DFT results

1. Al(C2H5)2Cp adsorbed on Al/Cu-terminated η2-CuAl(001) (axes b < c < a): rev-vdW-DF2 (remark: this method missed its lab check; an adsorbate's ring lies on the surface, and has nearly left its metal) formation energy (against Al(C2H5)2Cp(g)) -1.62 eV, formation energy relative to Al(s), CH<sub>4</sub>(g) and H<sub>2</sub>(g) 7.01 eV
2. Pca2_1 Hf<sub>0.5</sub>Zr<sub>0.5</sub>O<sub>2</sub> (101) slab in vacuum (8 cation layers), polar axis c, Hf and Zr in alternate planes, with 1 HF taken up on each face per 37 Å² cell: r²SCAN+rVV10 (remark: not checked against measurements; it may have no barrier to the lower form; only metastable) effective CN in cation plane 7, counted from the surface toward which the polarization points 6.1, effective CN in cation plane 8, counted from the surface toward which the polarization points 5.5
3. amorphous oxide of Ga and Zn in the atomic ratio 1:2, O atom (bonded to 1 Ga and 3 Zn; 2.90 Å from the defect) at interstitial H (charge -1; as H on metal; nearest metals Ga at 1.6 Å, Zn at 1.7 Å, Zn at 2.8 Å, Ga at 3.1 Å and Zn at 3.4 Å): r²SCAN (remark: such values missed their lab check; a learned potential made the glass; usually not the lowest form at this charge; includes a lasting rearrangement of the glass) ¹⁷O QCC (C_Q) -2.40 MHz, electric-field-gradient (EFG) asymmetry η 0.28
4. amorphous Al2O3 with 7.2 OH per nm², W atom (bonded to 4 N, and to O of the surface) of intact adsorbed W(NtBu)2(NMe2)2, coverage 0.45 per nm²: PBEsol ΔSCF on r²SCAN+rVV10 geometries (remark: not checked against measurements; one small patch, and a learned potential made the glass; the surface is metastable, as it has a lower form; at best metastable, as a reacted form is lower; less sure for a transition metal in a compound) core-level W 4f7/2 binding-energy shift (relative to W bonded to 4 N in gaseous W(NtBu)2(NMe2)2) 0.47 eV
5. NH<sub>3</sub>(ads) → NH<sub>2</sub>(ads) + H(ads) on Rh(211) at a Cl precoverage of 5.6 nm⁻², 1.07 nm² cell: r²SCAN+rVV10//rev-vdW-DF2 (remark: not checked against measurements; the slab's lower magnetic state isn't used) surface reaction energy ΔE, each adsorbate in its own cell 0.56 eV
6. pristine Mo(110), C atom (bonded to 2 H and 2 C) of intact adsorbed Si(nPr)(OMe)3, coverage 0.65 per nm²: r²SCAN on r²SCAN+rVV10 geometries (remark: at best metastable, as a reacted form is lower; the hole is probably overscreened in this small cell; a charge-transfer final state, so the main line may lie higher) C Bader charge (core-hole state, incl. hole charge) -1.07 e, increase in the adsorbate's Bader electron population with the core hole (an overestimate of the charge transfer) 0.52
7. loss of one H atom from adsorbed CH<sub>3</sub>CHCHC to the Co/Si-terminated CoSi<sub>2</sub>(110) surface, leaving CH<sub>3</sub>CCHC* and H*: RPBE//rev-vdW-DF2 activation energy from the adsorbed reactant 0.74 eV
8. vacant Si site near the interface between a SiO<sub>2</sub> overlayer and Si<sub>0.5</sub>Ge<sub>0.5</sub>(001) constrained to the in-plane lattice of Si, 2.2 Å into the Si0.5Ge0.5 from interface 1, at a site bonded to 2 Ge + 2 Si: HISS (remark: one site in one model; the same calculation in HSE06 missed its lab check) thermodynamic charge transition level ε(-1/-2) referenced to the Si<sub>0.5</sub>Ge<sub>0.5</sub> valence band maximum 0.95 eV
9. bare Ru(0001), band of the Co-C stretch of CH bonded to two C and Co (mixed with the skeletal bend at CH bonded to two C and Co; one mode per cell) at the reacting site after the step CoCp(CO)2 → Co(C5H5)(CO)* + CO*, 1.0 nm² cell: rev-vdW-DF2 (remark: such values missed their lab check in r2SCAN+rVV10; the product may have lower forms) harmonic frequency ω 345 cm^-1
10. (100)-cut slab of B1-AlN (Fm-3m) with 8 cationic layers and vacuum on both sides, 2×2 cell, with 3 H2O taken up on each face per 32 Å² cell: r²SCAN+rVV10 (remark: the same calculation in HSE06 missed its lab check; it may have no barrier to the lower form; sensitive to the arrangement of H; only metastable; the k-mesh can miss a band edge) ionisation energy from the bulk band edge (mean of both faces) 5.11 eV
11. the gas-phase protolysis Ta(OH)2I3 + H2O → Ta(OH)3I2 + HI: ωB97X-D3(BJ) r_Ta–O (new bond in product 1) 1.88 Å, Mayer bond index for the Ta-O bond formed in the first product 1.24, q<sub>Hirshfeld</sub>(Ta) in product 1 0.68 e, distance between the newly bonded H and I atoms in the second product 1.61 Å, Mayer's bond order for the new hydrogen-iodine bond in the second-listed product 0.99
12. an Al vacancy near the interface of pseudomorphic Al0.25Ga0.75N on GaN(0001), 1.6 Å into the Al0.25Ga0.75N from interface 1, the Ga face, (0001), of GaN against Al0.25Ga0.75N, at a site bonded to 4 N, Fermi level at the VBM of GaN, against fcc Al: r²SCAN (remark: one site in one model; a broken-symmetry spin state; not checked against measurements) ΔH<sub>f</sub> (q = +1) 9.30 eV
13. HfO2 (space group Pca21), Zr on Hf's site next to interstitial O, charge +1, spin 1/2, about C1 symmetry, nucleus: O with 1 O at 1.31 Å, 1 Hf at 2.14 Å and 1 Zr at 2.20 Å, part of the defect and with the most spin: HSE06 (remark: this charge is never the stable one; the electron may be partly the host's own) ¹⁷O principal hyperfine coupling constant (smallest in magnitude) 43.7 MHz, oxygen-17 hyperfine interaction tensor eigenvalue with the middle absolute value 46.6 MHz, largest-magnitude principal value of the ¹⁷O hyperfine tensor -224 MHz, core spin-polarisation contribution to A<sub>iso</sub>(¹⁷O) 75.1 MHz
14. second intermediate in the aqueous cleavage of the Si-O bond of Si(OH)3-OB(OH)3⁻ (a cluster model of borosilicate glass) by HF with HCl, 3 further explicit waters, etchant at 1 mol/L, its parts already together, associative path; at this point: adduct: B3LYP-D4/C-PCM Si-O bond distance (bond to the leaving group) 1.625 Å, d(Si–F) of the new bond 1.701 Å, ∠(new ligand–central atom–leaving group) 95 °
15. the aqueous cleavage of the Si-N bond of SiF3-N(SiH3)2 (a cluster model of silicon nitride) by OH⁻, no further explicit waters, etchant at 1 mol/L, associative path: r²SCAN-D4/SMD//B3LYP-D4 (remark: this method missed its lab check; with so few waters the separated reactants lie too high, so the etchant seems too reactive) relative Gibbs energy of the pre-reactive complex (25 °C, separated reactants as zero) 13.7 kJ mol⁻¹, relative Gibbs energy of the intermediate adduct (25 °C, separated reactants taken as zero) -138.8 kJ mol⁻¹, free energy of the second transition state (Si–N bond breaking and hydrogen transfer) with respect to the isolated reactants at 25 °C -51.9 kJ mol⁻¹, relative Gibbs energy of the post-reaction complex (25 °C, separated reactants as zero) -119.5 kJ mol⁻¹
16. breaking of the Si-N bond by H<sub>2</sub>F<sub>3</sub>⁻(aq) in SiN_x modeled as the cluster SiF<sub>3</sub>-NHSiH<sub>3</sub>, 3 further explicit waters, etchant at 1 mol/L, a second alternative to the lowest path found, associative path: ωB97M-V/C-PCM//B3LYP-D4 (remark: this method missed its lab check; rough, as a constrained structure stands in for a saddle; ωB97M-V's Si-N barriers are far below those from measured etch rates) ΔG‡(25 °C, largest rise from reactants or any earlier minimum) 36.9 kJ mol⁻¹